Ca2LaPaBi4 [P2/m] by r²SCAN+rVV10 shifted to the HSE06 gap -> computed absorption threshold measured from the band-gap energy 0.03 eV, photon energy hν at the 10 per micron onset of direct absorption 1.03 eV, direct absorption coefficient at 589 nm 42 per μm, ideal solar cell efficiency for a 0.5 μm thick absorber with direct absorption only 11.1 %
α′H-C2S by DFT (r2SCAN) -> electron occupation of the 3p subshell per silicon atom 0.9, centre of gravity of the occupied Si 3p states with respect to the top of the valence band -3.64 eV, electron occupation of the 2p subshell per oxygen atom 5.3, centre of gravity of the occupied O 2p states with respect to the top of the valence band -2.09 eV
Ni₂SrB₂N [I4/mmm, no. 139] by DFT (r2SCAN) -> rigidity modulus 75.3 GPa, elastic modulus 195 GPa, Poisson's ratio 0.29, calculated density 5.94 g/cm^3, B 157 GPa, universal anisotropy index A^U 0.85
ZnRu₄V₃ [Pmmm, no. 47] by DFT (r2SCAN) -> incompressibility 250 GPa
V₂LuO₆ [P-1, no. 2] by r²SCAN+U shifted to the HSE06 gap -> computed absorption threshold measured from the band-gap energy 0.01 eV, photon energy hν at the 10 per micron onset of direct absorption 2.66 eV, direct absorption coefficient at 589 nm 0.00 per μm, ideal solar cell efficiency for a 0.5 μm thick absorber with direct absorption only 9.7 %
quadruple perovskite V₄Cu₃NaO₁₂ by DFT (r2SCAN) -> electron occupation of the 3d subshell per copper atom 9.3, occupied Cu 3d band center relative to the Fermi level -2.33 eV, electron occupation of the 3d subshell per vanadium atom 3.0, occupied V 3d band center relative to the Fermi level -4.34 eV, electron occupation of the 2p subshell per oxygen atom 4.9, occupied O 2p band center relative to the Fermi level -4.59 eV
Rh₃Th₇ [P6₃mc, no. 186] by DFT (r2SCAN) (remark: metallic, and in good metals electrons carry most of the heat) -> Pugh's ratio B/G 2.96, P-wave velocity VP 3.10 km/s, speed of sound (transverse waves) 1.50 km/s, mean acoustic wave velocity 1.68 km/s, Debye temperature TD 166 K, theoretical minimum κL 0.37 W/(m K)
C24H24O2S6 [P-1] by r²SCAN+rVV10 -> ΔE(VB1–VB2) 0.86 eV